Computed values

Mg₂Ti₃O₈ [Pmn2₁], gap: HSE06, wavelength: 589, thickness: 500 | r²SCAN with independent particles and HSE06's gap, at 589 nm | real part of the refractive index at 589 nm (provided the direct gap exceeds the photon energy): 2.14 | refractive-index anisotropy Δn at 589 nm (when below the direct energy gap): 0.212
TeSeO₄ [Cc], gap: HSE06, wavelength: 589, thickness: 500 | r²SCAN+rVV10 with independent particles and HSE06's gap, at 589 nm | real part of the refractive index at 589 nm (provided the direct gap exceeds the photon energy): 2.17 | refractive-index anisotropy Δn at 589 nm (when below the direct energy gap): 0.294